At the r2SCAN on r2SCAN+rVV10 geometries level, a surface Zn atom (bonded to 3 O, and to C of the adsorbate; 1.0 Å below the adsorbate-free surface's top heavy atom) beside reacted ZnEt2 (split into C2H5Zn (on O) and C2H5 (on Zn)) on hydroxylated w-ZnO(0001) with a bridging OH coverage of 5.6 nm⁻² (adsorbed at an areal density of 0.92/nm²) (remark: the slab has an unscreened polarization field; other products may be lower) shows a ground-state QTAIM charge of Zn of 1.09 e and a final-state partial charge on Zn from Bader analysis, including the charge of the core hole of 1.65 e.
According to r2SCAN meta-GGA, Te on P's site next to Zn on Ga's site in zinc-blende GaP (F-43m) (charge 0, atom: Zn with 3 P at 2.32 Å and 1 Te at 2.65 Å, part of the defect) has a Zn Bader charge q (ground state) of 0.60 e.
According to r2SCAN on r2SCAN+rVV10 geometries, a Zn atom (in C2H5Zn; bonded to C, and to 3 F of the surface) of reacted ZnEt2 (split into C2H5Zn (on F) and C2H5 (on Al)) on AlN(0001) with 75% F coverage relative to the top-layer Al sites (adsorbed at an areal density of 1.00/nm²) (remark: the slab has an unscreened polarization field; other products may be lower) has a ground-state QTAIM charge of Zn of 1.09 e, a final-state partial charge on Zn from Bader analysis, including the charge of the core hole of 1.67 e and a Bader electron gain ΔN of the adsorbate in response to core ionization (overestimates the transferred charge) of 0.15.
At the r2SCAN meta-GGA level, Zn$_{\mathrm{Al}}$ in intermetallic Ru$_2$Al$_3$ (No. 139) (energetically preferred site among the inequivalent ones) shows a Bader charge on Zn of -0.06 e, a Zn site moment, m(Zn) of 0 Bohr magnetons, a relaxation volume ΔV$_{rel}$ of -0.6 Å3, a minimum Zn-Ru distance of 2.57 Å and a minimum Zn-Al distance of 2.62 Å.
According to r2SCAN on r2SCAN+rVV10 geometries, a Zn atom (in C6H18SbSi2Zn; bonded to Sb, and to O of the surface) of the adsorbed product of the step O-ZnCl* + Sb(SiMe3)3 → O-Zn(Sb(SiMe3)2)* + SiMe3Cl (earlier: ZnCl2 binds at O-H and loses Cl as HCl) on α-cristobalite SiO$_2$(101) slab with single (Q3) silanols at a coverage of 4.9 nm⁻² (adsorbed at an areal density of 0.61/nm²) (remark: the product may have lower forms) has a ground-state QTAIM charge of Zn of 0.80 e.